DFT-r2SCAN gives HfTa2WO10 in #99 (remark: without LO-TO splitting) a highest optical phonon frequency at Γ of 1032 1/cm. DFT-HSE06 gives CaZr2Ir2 in #139 ((001) in-plane biaxial strain of -3%) (remark: without LO-TO splitting) a highest optical phonon frequency at Γ of 257 1/cm. DFT-r2SCAN gives MgCd3S4 in R3m (remark: without LO-TO splitting) a highest optical phonon frequency at Γ of 367 1/cm. DFT-PBEsol gives VCo in #11 (remark: without LO-TO splitting) a highest optical phonon frequency at Γ of 312 1/cm.